Ba4RhAsCl2 (P2/m, #10) | optB86b-vdW | average volume per atom 34.0 Å³ per atom
Cu8Ag (I4/mmm, #139) | EAM (force field) | average volume per atom 12.6 Å³ per atom
ScRhS (F-43m, #216) | r²SCAN+D3(BJ)-ATM | average volume per atom 16.9 Å³ per atom
GaBNAs (P-6m2, #187), -1% biaxial strain in the (0001) plane | PET-OMAD-S+D3(BJ) (machine-learned potential) (remark: doubtful: it relaxed to a cell whose proportions differ from the given one's by over 8%) | average volume per atom 14.9 Å³ per atom